Calculated properties

We ran HSE06 hybrid DFT on silicon-site potassium (KSi) in 4H-silicon carbide (P63mc, no. 186) (4H, Si(k) site, charge state +1, 2 unpaired electrons) (remark: from a small supercell, whose images affect the defect strongly) and found that its distance from K to C (the 4 nearest C) is 2.32 Å and its stretching force constant between K and C (the 4 nearest C) is 6.3 eV/Å².